DFT results

Formula & Case & Method & Remark & Result \\
\hline
bond-breaking step H$_{2}$O* → OH* + hydrogen adatom on molybdenum (321) with a preadsorbed (CH$_{3}$)$_{3}$CN density of 3.0 nm⁻² & A = 1.67 nm² & rev-vdW-DF2 & the layer has a lower arrangement that the search missed; counts from the reactant's rearranged layer; the top may be too high, as its layer is in a higher form than the reactant's; the search may have missed a lower arrangement of the layer & length of the breaking O-H bond in the transition state 1.25 Å; ν$_{imag}$ of the transition state (magnitude, slab frozen) 1381 cm^-1; Q$_{ads}$^TS (Bader, net) -0.40 e; ZPE difference between transition state and initial state -0.19 eV \\
H$_{2}$O* + Br* → HBr* + OH* over the Mo/Si-terminated (110) face of tetragonal MoSi$_{2}$ & - & rev-vdW-DF2 & - & length of the breaking O-H bond in the transition state 2.79 Å; H-Br bond length in the transition state (forming bond) 1.45 Å; ν$_{imag}$ of the transition state (magnitude, slab frozen) 132 cm^-1; Q$_{ads}$^TS (Bader, net) -0.78 e; ZPE difference between transition state and initial state -0.11 eV \\
Ru(OH)* → RuO* + H* on Al/Ru-terminated RuAl(110) & - & rev-vdW-DF2 & - & length of the breaking O-H bond in the transition state 1.39 Å; ν$_{imag}$ of the transition state (magnitude, slab frozen) 1288 cm^-1; Q$_{ads}$^TS (Bader, net) -0.70 e; ZPE difference between transition state and initial state -0.15 eV \\
transfer of one hydrogen atom from HCOOH* to the surface, leaving HCOO*, on Ir(211) initially covered with 1.6 Cp rings/nm² & A = 1.82 nm² & rev-vdW-DF2 & - & length of the breaking O-H bond in the transition state 1.33 Å; ν$_{imag}$ of the transition state (magnitude, slab frozen) 664 cm^-1; Q$_{ads}$^TS (Bader, net) -0.25 e; ZPE difference between transition state and initial state -0.17 eV \\
the reaction H2O* + F* → HF* + OH* on Al/Cu-terminated η2-CuAl(001) (axes b < c < a) & - & rev-vdW-DF2 & - & length of the breaking O-H bond in the transition state 3.73 Å; H-F bond length in the transition state (forming bond) 0.96 Å; ν$_{imag}$ of the transition state (magnitude, slab frozen) 254 cm^-1; Q$_{ads}$^TS (Bader, net) -0.99 e; ZPE difference between transition state and initial state -0.10 eV \\